a collision-limit estimate on ωB97M(2)//PBE0-D3(BJ) run on gas-phase reaction TiPh(NMe2)3 → Ti(NMe2)3 + Ph (remark: not checked against measurements) finished: upper bound on log10(k∞/s⁻¹) at 200 °C = -17.5, upper bound on log10(k∞/s⁻¹) at 300 °C = -11.1, upper bound on log10(k∞/s⁻¹) at 400 °C = -6.6
r2SCAN-D4//ωB97X-D3(BJ) run on the gas-phase dissociation SnMe3(OH) → SnMe2(OH) + CH3 (remark: not checked against measurements) finished: dissociation energy at 0 K = 2.62 eV
r²SCAN run on a-In-Ga-O (cation ratio In:Ga = 1:1), O atom (bonded to 2 In and 2 Ga; 3.29 Å from the defect) at interstitial H (charge +1; as a hydroxyl; nearest metals Ga at 2.5 Å, Ga at 2.7 Å, In at 2.7 Å, In at 2.7 Å and Ga at 2.8 Å) (remark: not checked against measurements; a learned potential made the glass; without the cell's charged background, about 0.2 eV higher per unit of positive charge; with the core hole its sign may differ) finished: O 1s XPS binding energy shift (initial-state approximation) referenced to the mean of all O sites in the defect-free film = 0.13 eV, defect-induced initial-state shift in the O 1s binding energy of the same atom = 0.30 eV
r2SCAN-D4//ωB97X-D3(BJ) run on TaF₂(NH₂)(g) dissociating to TaF₂(g) and NH₂(g) (remark: not checked against measurements; a ground state's spin is unsure) finished: dissociation energy at 0 K = 4.29 eV
transition-state theory on HSE06-D3(BJ)//r2SCAN+rVV10 run on amorphous SiO₂ with 4.1×10¹⁴ OH/cm², reaction O-H* + Ru(EtCp)2 → O-Ru(EtCp)* + EtCpH (Ru(EtCp)2 = bis(ethylcyclopentadienyl)ruthenium) at a full inhibitor layer of 1,3-dimethylimidazol-2-ylidene (bound by IMe + H* → C5H9N2*; 0.7 per nm²), 1.45 nm² supercell, gas pressure 10 Pa (remark: not checked against measurements; one patch of a glass that a learned potential made; the slab has a lower form; with estimated vibrations) finished: kB T² d ln k/dT for the reaction from the adsorbed state at 250 °C = 2.24 eV, log10 of the rate constant from the adsorbed state in s⁻¹ at 250 °C = -10.5, log10 of the reverse rate constant in s⁻¹ at 250 °C = 5.2, Ea for desorption of the gaseous product (Arrhenius, 250 °C) = 1.57 eV, decadic logarithm of the rate constant for release of the gaseous product from the surface in s⁻¹ at 250 °C = 2.6, lg(rf / s⁻¹) per site, reverse reaction excluded, T = 250 °C = -14.7
HISS run on interstitial O₂ in a-InGaZnO with In:Ga:Zn = 4:1:1, at a site next to a void, relaxing in charge state 0 to triplet O₂ with one O–In bond of 2.49 Å and the other O not bonded to any metal, Fermi level at the CBM, relative to O₂ gas (remark: a learned potential made the glass; not checked against measurements, and a related check on crystals missed; without dispersion; one site in one model; includes a lasting rearrangement of the glass) finished: formation energy at charge -1 = 0.28 eV
r2SCAN on HSE06 geometries run on bixbyite In₂O₃, O vacancy defect, charge +1, spin 1/2, about C1 symmetry, nucleus: O with 4 In at 2.15 to 2.28 Å, 2.15 Å from the atom with the most spin (remark: probably depends on the cell's size) finished: Voronoi spin population of the atom = 0.045 electrons
rev-vdW-DF2//r2SCAN+rVV10 run on silicon (100) surface in the 2×1 reconstruction with one fluorine atom at each end of every dimer, etch step (*Ge)(*Si)SiF2 + F2(g) → (*Ge)SiF3 + *SiF (F2 breaking the Si-Si back bond; once the site has reacted with 1 F2; Ge in place of one of the site's Si neighbours), in-plane cell area of 1.18 nm² (remark: not checked against measurements) finished: energy of reaction (infinitely separated reactants to product) = -7.03 eV, reaction energy at the most favourable site found (product relative to separated reactants) = -7.38 eV
r²SCAN run on low-density a-InGaZnO₄ (ρ = 5.24 g/cm³), O atom (bonded to 3 In and 1 Zn; 1.90 Å from the defect) at interstitial H (charge -1; as a hydroxyl; nearest metals Zn at 2.5 Å, In at 2.5 Å, In at 2.6 Å, Zn at 2.6 Å and In at 3.6 Å) (remark: such values missed their lab check; a learned potential made the glass; metals trap two of the electrons, and in HSE06 such forms are almost never as stable as charge +1; includes a lasting rearrangement of the glass) finished: nuclear quadrupole coupling constant C_Q of ¹⁷O = 1.99 MHz, asymmetry parameter η of the electric field gradient tensor = 0.46
r2SCAN+rVV10 run on Ru(0001) with 6.0 Cl per nm² on its terrace, etch step *RuO3 + *Cl → RuO3Cl(g) (the Ru is an adatom, and takes Cl from the terrace), 1.01 nm² cell (remark: the saddle may be that of another motion) finished: ΔZPE of the barrier = -0.02 eV
rev-vdW-DF2 run on sublimation 1/2 Zn2(C5H11N2)4(s) → ZnC10H22N4(g) (C5H11N2 has SMILES C=C(C)[N-]N(C)C), molecular solid, space group P21, 2 formula units in the primitive cell (remark: this method missed its lab check on differences between like compounds; this functional's sublimation energies depend on the pseudopotentials) finished: sublimation energy at 0 K without ZPE = 147.5 kJ/mol, heat of sublimation at 298 K (approximated as static energy − 2RT) = 142.5 kJ/mol
r2SCAN-D4//ωB97X-D3(BJ) run on gas-phase dissociative ionization e⁻ + TaF5(py) → TaF5 + pyridine⁺ + 2 e⁻, py: pyridine (remark: not checked against measurements) finished: thermochemical threshold Eth(0 K) = 10.24 eV
HSE06 on r2SCAN geometries run on a-In-Zn-O (cation ratio In:Zn = 1:2), O atom (bonded to 1 In and 2 Zn; 3.12 Å from the defect) at interstitial H (charge +1; as a hydroxyl; nearest metals Zn at 2.4 Å, Zn at 2.6 Å, Zn at 2.6 Å, Zn at 2.6 Å and Zn at 2.7 Å) (remark: such values missed their lab check; a learned potential made the glass; the structure isn't a minimum in HSE06) finished: nuclear quadrupole coupling constant C_Q of ¹⁷O = 4.58 MHz
GGA-PBEsol run on the Σ5 (430)/(100)[001] asymmetric tilt grain boundary in CsCl-type IrAl (remark: not checked against measurements) finished: W_sep = 3.67 J/m^2
rev-vdW-DF2 run on CF on θ = 0.25 ML O (fcc hollows, 2×2) on Ir(111), coverage 0.98 × 10¹⁴ cm⁻², molecular state (remark: at best metastable, as a reacted form is lower in r2SCAN+rVV10; a bond of the surface opens) finished: shortest C_ads–Ir_surf bond distance = 1.97 angstrom
PW6B95-D3(BJ)//ωB97X-D3(BJ) run on reactant-side complex (gas-phase ligand exchange, CuCl + SiH(CH₃)₃ → CuH + SiCl(CH₃)₃), in the singlet electronic state (remark: not checked against measurements) finished: H(298 K) − ΣH(free reactants, 298 K) = -112.8 kJ/mol
HSE06 (partly with r2SCAN force constants) + T-matrix and Boltzmann transport run on C (space group Fd-3m), Zr on C's site, neutral, 1e20 defects/cm³ (remark: the same calculation in r2SCAN missed its lab check; from a small supercell, whose images affect the defect strongly) finished: lattice thermal conductivity κL at room temperature in the mass-only approximation for defect scattering = 610 W/(m K), LTC at room temperature with the defect modelled solely by changes in interatomic force constants = 799 W/(m K)
PBE0-D3(BJ)//ωB97X-D3(BJ) run on dissociative attachment process e + RuOCl → Cl⁻ + RuO in the gas phase (remark: not checked against measurements; a ground state's spin is unsure) finished: thermochemical threshold Eth(0 K) = 0.09 eV
PBE0-D3(BJ) run on gaseous Pt(thd)2, thd: 2,2,6,6-tetramethyl-3,5-heptanedionato finished: Pt-O internuclear separation (center-ligand) = 1.971 angstrom, central Pt atomic charge from intrinsic atomic orbitals = 0.84 e, q_Bader(Pt), central atom = 1.01 e
ωB97M-V//ωB97X-D3(BJ) run on the gas-phase dissociation AlMe2(NEtMe)⁺ → AlMe(NEtMe)⁺ + CH3 (remark: not checked against measurements) finished: energy change on dissociation at 0 K = 1.84 eV
binary-encounter-Bethe (BEB) theory on Hartree-Fock orbitals with an ωB97M-V threshold run on gaseous AlCl3(PMe3), name: trichloro(trimethylphosphine)aluminium (remark: not checked against measurements) finished: ⟨σ_ion v⟩ for Maxwellian electrons at kT_e = 2 eV = 4e-16 m³/s, ⟨σ_ion v⟩ for Maxwellian electrons at kT_e = 3 eV = 3.8e-15 m³/s, ⟨σ_ion v⟩ for Maxwellian electrons at kT_e = 5 eV = 2.8e-14 m³/s, ⟨σ_ion v⟩ for Maxwellian electrons at kT_e = 10 eV = 1.6e-13 m³/s
LDA on r2SCAN+rVV10 geometries run on T-phase (P42/nmc) HfO₂ (101) film with 5 layers of metal ions and vacuum on both sides, indexed with a = 3.6 Å, b = 3.6 Å, c = 5.2 Å, coverage of 3 NH₃ per 45 Å² on each surface (remark: not checked against measurements; it may have no barrier to the lower form; only metastable) finished: E_surf (mean of both faces, relative to the crystal and free NH3 at 0 K) = 0.02 J/m^2, ΔE vs. bulk m-phase (P21/c) and free NH₃ at 0 K = 119.7 meV per cation, energy of adsorption on the initially bare film, per NH₃ (negative when energetically favoured) = -1.357 eV
rev-vdW-DF2 run on AlCl3 adsorbed on Co(0001), with a full layer of H in fcc hollows, coverage 1.19 per nm², intact (remark: not checked against measurements; counts from the monomer, though the vapour can be largely dimers) finished: ΔE_ads (negative means binding) = -0.50 eV
ωB97M-V/SMD//B3LYP-D4 run on first transition state in the aqueous cleavage of the Si-Cl bond of SiCl2(OH)-Cl by water (helped by HF), 3 further explicit waters, etchant at 1 mol/L, associative path; at this point: Si-O forms and H transfer finished: WBI(Si–Cl_leaving) = 0.84, net atomic charge of the silicon centre from intrinsic atomic orbitals = 1.39 e, charge of the departing Cl atom in the intrinsic atomic orbital basis = -0.35 e, Wiberg index for the partially formed Si-O bond = 0.23